First-principles data

- amorphous InGaZnO4 with a low mass density of 4.75 g cm⁻³, O atom (bonded to 2 Ga and 1 Zn; 3.11 Å from the defect) at interstitial H (charge +1; as a hydroxyl; nearest metals Ga at 2.4 Å, In at 2.6 Å, Zn at 2.8 Å, Ga at 3.2 Å and Zn at 3.3 Å): DFT-r2SCAN (remark: such values missed their lab check; a learned potential made the glass) quadrupole coupling C_Q of ¹⁷O 4.04 MHz, field-gradient asymmetry η 0.68